Calculated properties

Q: What does r2SCAN meta-GGA give for Na<sub>2</sub>Cu<sub>11</sub>Au<sub>6</sub> (R-3m)?
A: The calculated band gap E<sub>g</sub> is 0.00 eV.

Q: What does GGA-PBEsol give for PaPtGa (P-62m)?
A: The magnetization M is 0.13 μB per atom.

Task: estimate the r2SCAN meta-GGA result for NdNiO<sub>3</sub> (Pnma).
Answer: density 7.56 g/cc, energy relative to the most stable decomposition products -68 meV/atom and DOS(E<sub>F</sub>) 0.11 per eV per atom

Q: What does r2SCAN meta-GGA give for BaMn(SeO<sub>4</sub>)<sub>2</sub> (P321)?
A: The maximum local moment m<sub>max</sub> is 4.20 μB, the magnetic polarization J is 0.00 T and the FM stabilisation energy against the most favourable competing order is -3 meV per magnetic atom.

Q: What does r2SCAN+U give for Cr3V3O10 (P-1)?
A: The atomic volume is 10.1 A^3/atom.

Q: What does r2SCAN meta-GGA give for BeThF<sub>6</sub> (I-4)?
A: The ΔE<sub>f</sub> is -4.03 eV atom⁻¹.

Task: estimate the r2SCAN meta-GGA result for zinc blende InSb.
Answer: density 5.58 g/cc, energy relative to the most stable decomposition products -233 meV/atom, cohesive energy 2.72 eV atom⁻¹ and DOS(E<sub>F</sub>) 0.00 per eV per atom
When it is measured, the density is 5780 kg/m³ (zincblende, 298 K) and the cohesive energy is 2.8 eV per atom (zincblende).

Task: estimate the r2SCAN+U result for Sr₂MnWO₆ (P2₁/c).
Answer: magnetization M 0.00 μB per atom